DFT results

* InTi₄C₂P(112̄0) surface (space group P6̄m2, hexagonal), 7.8 Å film: r²SCAN near-Fermi-level density of states (DOS, window half-width ≈ 0.2 eV) 0.519 states/eV per atom
* PtMo(110) surface (space group Pmma, orthorhombic), 8.1 Å film: HSEsol near-Fermi-level density of states (DOS, window half-width ≈ 0.2 eV) 0.590 states/eV per atom
* Au₅Hf(100) surface (space group C2/m, monoclinic), 17.6 Å film: r²SCAN (remark: doubtful) near-Fermi-level density of states (DOS, window half-width ≈ 0.2 eV) 0.381 states/eV per atom
* SnTe3 (space group P4/nmm): r²SCAN near-Fermi-level density of states (DOS, window half-width ≈ 0.2 eV) 0.425 states/eV per atom
* MnCoPtGa, (110) film, about 8 Å thick, with Ni for the outermost Co: HSE06 near-Fermi-level density of states (DOS, window half-width ≈ 0.2 eV) 0.251 states/eV per atom, spin polarization around the Fermi energy -6.19 %, max. atomic spin moment m_s 4.318 Bohr magnetons
* VMoW₂O₈, (010) thin film, about 10 Å thick (on the ordered crystal's own axes), with S for the outermost O: PBEsol (remark: doubtful: the cells may be in different spin or electronic states, so their differences needn't come from the stated change) near-Fermi-level density of states (DOS, window half-width ≈ 0.2 eV) 0.500 states/eV per atom, spin polarization around the Fermi energy 3.26 %, max. atomic spin moment m_s 0.921 Bohr magnetons
* Ir (space group R3̄m, rhombohedral): SG4 near-Fermi-level density of states (DOS, window half-width ≈ 0.2 eV) 1.055 states/eV per atom, average Fermi velocity 5.388 10⁵ m/s
* Zr₂Se (space group P6₃/mmc, hexagonal): r2SCAN+SOC near-Fermi-level density of states (DOS, window half-width ≈ 0.2 eV) 0.515 states/eV per atom
* Ti₄N₃(112̄0) surface (space group R3̄m, rhombohedral), 7.4 Å film: optPBE-vdW near-Fermi-level density of states (DOS, window half-width ≈ 0.2 eV) 0.589 states/eV per atom
* Ca2Ni (space group Pnma), (010) surface, 7.9 Å film: PBEsol near-Fermi-level density of states (DOS, window half-width ≈ 0.2 eV) 0.844 states/eV per atom
* LaPdGeP (space group P4/nmm), (100) surface, 12.5 Å film: r²SCAN near-Fermi-level density of states (DOS, window half-width ≈ 0.2 eV) 0.470 states/eV per atom
* LaSc5Zn4, (101) film, about 10 Å thick (on the ordered crystal's own axes), with Zr for the outermost Sc: HSE06 near-Fermi-level density of states (DOS, window half-width ≈ 0.2 eV) 0.651 states/eV per atom
* SnZr₄PN₂(112̄0) surface (space group P6̄m2, hexagonal), 5.0 Å film: HSE12s near-Fermi-level density of states (DOS, window half-width ≈ 0.2 eV) 0.445 states/eV per atom
* Mg7Sn (space group I4/mmm), (100) surface, 11.2 Å film: PBEsol (remark: doubtful) near-Fermi-level density of states (DOS, window half-width ≈ 0.2 eV) 0.474 states/eV per atom
* CuZnOS (space group P3m1), (11-20) surface, 5.0 Å film: PBEsol near-Fermi-level density of states (DOS, window half-width ≈ 0.2 eV) 0.799 states/eV per atom
* La3NiIn3Ge2 (space group P-62m): PBEsol near-Fermi-level density of states (DOS, window half-width ≈ 0.2 eV) 0.543 states/eV per atom
* Ge2Te3 (space group R-3m), (11-20) surface, 6.1 Å film: mBEEF near-Fermi-level density of states (DOS, window half-width ≈ 0.2 eV) 0.399 states/eV per atom
* Ga₂Zn₂Sc(100) surface (space group I4/mmm, tetragonal), 5.9 Å film: LDA (remark: doubtful) near-Fermi-level density of states (DOS, window half-width ≈ 0.2 eV) 0.916 states/eV per atom
* LaZn2GaGe (space group Imm2): r²SCAN near-Fermi-level density of states (DOS, window half-width ≈ 0.2 eV) 0.262 states/eV per atom
* SrMg3La2 (space group P4/mmm): PBEsol near-Fermi-level density of states (DOS, window half-width ≈ 0.2 eV) 0.887 states/eV per atom
* GaCuU(101̄0) surface (space group P6₃/mmc, hexagonal), 7.9 Å film: LDA near-Fermi-level density of states (DOS, window half-width ≈ 0.2 eV) 1.711 states/eV per atom, spin polarization around the Fermi energy 34.11 %, max. atomic spin moment m_s 1.510 Bohr magnetons
* WTiB₂(110) surface (space group Amm2, orthorhombic), 6.6 Å film: MS-B86bl near-Fermi-level density of states (DOS, window half-width ≈ 0.2 eV) 0.394 states/eV per atom
* Ga₅Co₆Hf(010) surface (space group Cmmm, orthorhombic), 12.2 Å film: HSE06 (remark: doubtful) near-Fermi-level density of states (DOS, window half-width ≈ 0.2 eV) 0.322 states/eV per atom, spin polarization around the Fermi energy -23.93 %
* Ga₂Ni₃Sc(101̄0) surface (space group P6₃/mmc, hexagonal), 10.5 Å film: HSE06 near-Fermi-level density of states (DOS, window half-width ≈ 0.2 eV) 0.428 states/eV per atom